Cu5Ge3 in P63/mcm was studied in r²SCAN+rVV10, where its volume equals 13.8 Å³ per atom.

Within r2SCAN, chromium gallium carbide MAX phase in #194 (spin-unpolarized) is found to have a shear modulus of 136 GPa and a Young's modulus of 333 GPa.

YIrGe2 in #71 was studied in r2SCAN, where its formation energy equals -0.88 eV per atom.

Within r²SCAN+U, La2MgMoO6 in P-1 is found to have a calculated band gap of 1.56 eV.

GaAl3 in #221 was studied in r2SCAN, where its spread of the superconducting gap over the Fermi surface in r2SCAN, with any correction for spin-orbit coupling equals 35 %, its London penetration depth without defects in r2SCAN, with any correction for spin-orbit coupling equals 20 nm, its coherence length without defects in r2SCAN, with any correction for spin-orbit coupling equals 747 nm, its product of λ and the phonons' mean square energy in r2SCAN, with any correction for spin-orbit coupling equals 314 meV² and its logarithmic mean energy of the phonons that couple equals 19.1 meV.

Ga2GeS in #122 was studied in HSE06, where its least vertical distance from the electrons' band to the next, near its edge, in HSE06, up to 5 eV equals 0.59 eV.

Hg3Te2S in #44 was studied in r²SCAN+rVV10, where its volume equals 31.4 Å³ per atom.

Within r²SCAN+rVV10, Mo2TeSe3 in #57 is found to have a density of 7.00 g/cm³, an energy above competing phases of 9 meV/atom and a cohesive energy of 4.40 eV/atom.